When Ga₂InN₂As [P3m1] ((101̄0) in-plane biaxial strain of +2.4%) is calculated with SevenNet-l3i5 (machine-learned potential), the lowest optical phonon at the zone centre (negative if imaginary) is 56.47 cm⁻¹.
When In₃NaP₂Te₂ [P4̄m2] ((001) in-plane biaxial strain of -3%) is calculated with HSE06, the lowest optical phonon at the zone centre (negative if imaginary) is 23.71 cm⁻¹.
We ran Stillinger-Weber (force field) on ordered ZnS₀.₂₅Se₀.₅Te₀.₂₅ [Pmm2] and found that its lowest optical phonon at the zone centre (negative if imaginary) is 68.99 cm⁻¹.
When AlAuV [P6₃/mmc] is calculated with SevenNet-l3i5 (machine-learned potential) (remark: not the ground state), the lowest optical phonon at the zone centre (negative if imaginary) is 76.37 cm⁻¹.
We ran HSE06 on Cu₄AgTi [F4̄3m] and found that its lowest optical phonon at the zone centre (negative if imaginary) is 83.45 cm⁻¹.
We ran HSE06 on NbO [P4/nmm] and found that its lowest optical phonon at the zone centre (negative if imaginary) is -206.7 cm⁻¹.
We ran PBEsol on ZnMg₂O₃ [I4/mmm] (8 GPa) and found that its lowest optical phonon at the zone centre (negative if imaginary) is 167.3 cm⁻¹, its mean lattice thermal conductivity at 300 K is 27.26 W/(m K), its lattice thermal conductivity across the c axis at 300 K is 31.05 W/(m K) and its mean lattice thermal conductivity at 300 K with a single isotope of each element is 28.49 W/(m K).
We ran LDA on ordered Sn₀.₂₅Ge₀.₃₇₅Si₀.₃₇₅ [Cmm2] and found that its lowest optical phonon at the zone centre (negative if imaginary) is 65.91 cm⁻¹.
When KB₃S₅ [P1] (uniaxial strain ∥ [010]: -1.2%) is calculated with MACE-MPA-0 (machine-learned potential), the lowest optical phonon at the zone centre (negative if imaginary) is 68.83 cm⁻¹.
We ran PET-OMat-S (machine-learned potential) on NiFe₄Cr [F4̄3m] and found that its lowest optical phonon at the zone centre (negative if imaginary) is 84.15 cm⁻¹.
We ran r2SCAN+D3(BJ)-ATM on Sr₂GeO₄ [Ama2] and found that its lowest optical phonon at the zone centre (negative if imaginary) is 76.68 cm⁻¹, its mean electronic relative permittivity is 3.181 and its long-wavelength refractive index (mean over directions) is 1.784.
We ran rVV10 on ScGeSbTe₄ [R3m] and found that its lowest optical phonon at the zone centre (negative if imaginary) is 33.22 cm⁻¹.
When Pt₄Hf [I4/m] (same cell size and shape as VPt₄) is calculated with PBEsol, the lowest optical phonon at the zone centre (negative if imaginary) is 125.6 cm⁻¹.
We ran PBEsol on MgBeZn2Te4 [P3m1] and found that its lowest optical phonon at the zone centre (negative if imaginary) is 31.22 cm⁻¹, its mean electronic relative permittivity is 7.630, its long-wavelength refractive index (mean over directions) is 2.762 and its birefringence (extraordinary less ordinary index) is 0.011.
We ran HSE06 on CuIn [P6₃/mmc] and found that its lowest optical phonon at the zone centre (negative if imaginary) is 91.86 cm⁻¹.
When BiInO₄ [Cmmm] is calculated with PET-OMAD-S (machine-learned potential), the lowest optical phonon at the zone centre (negative if imaginary) is -37.72 cm⁻¹.